Computed values

formula	space group	system	theory	remark	excess energy with respect to bulk at 0 K with metallic aluminum as the reference for surplus atoms [eV/atom]	surface energy per nominal area at 0 K (excess atoms referenced to Al metal) [J/m2]
cubic OsAl	Pm-3m	free-standing 0.75 nm thick (100) film, 5 atomic layers, both faces Al-terminated	RPBE on rescaled r²SCAN geometries	not checked against measurements	0.185	0.81